formula & case & method & remark & shortest W-C bond distance [Å] & distance from W to its farthest bonded C neighbor [Å] & shortest W–Cu bond length to the surface [Å] & max. W-Cu bond length (adsorbate-substrate) [Å] & height relative to the topmost heavy atom of the surface before adsorption [Å] \\
\hline
clean Cu(111) surface & W atom (in C5O5W; bonded to 5 C, and to 3 Cu of the surface) of reacted W(CO)6 (split into C5O5W (on Cu) and CO (on Cu)), θ = 1.14 nm⁻² & r2SCAN+rVV10 & other products may be lower & 1.99 & 2.06 & 2.74 & 2.76 & 2.4 \\